Simulation summary

non-crystalline InGaZnO4, O atom (neighbours Ga at 1.88 Å (which has 5 O), Zn at 2.08 Å (4 O), In at 2.12 Å (5 O), Zn at 2.44 Å (5 O)), no defects, quench #7, broadening = 1 eV, energy calibrated to expt. ZnO peak
functional: LAK with a full core hole on r2SCAN geometries
remark: such values missed their lab check; a learned potential made the glass
leading-edge position of the O K-edge XAS at σ_abs = 0.25 Mb: 531.73 eV
centroid energy of the O K-edge absorption spectrum between 528 and 548 eV: 538.37 eV
position of the 1st of 2 absorption peaks at the O K edge: 534.2 eV
O K-edge photoabsorption peak location (no. 2 of 2): 537.9 eV

α-quartz SiO2 (P3221), interstitial H next to interstitial H, charge 0, C2 symmetry, local vibrational mode: the only one, mainly a stretch of H-H
functional: DFT (r2SCAN)
harmonic wavenumber ν̃: 4514 cm-1
harmonic wavenumber with deuterium substituted for both of the defect's hydrogen atoms: 3193 cm-1